Compound; Symmetry; Theory; Result
YAgOTe; P4/nmm; r2SCAN; "B/G ratio 2.06; longitudinal acoustic velocity 4.29 km s⁻¹; shear sound velocity 2.33 km s⁻¹; mean sound velocity v_m 2.60 km s⁻¹; Debye characteristic temperature 283 K; lower limit of lattice thermal conductivity 0.67 W/(m K)"
Pt7InGe2Bi2; I4/mmm; r2SCAN; DOS(E_F) 0.51 per eV per atom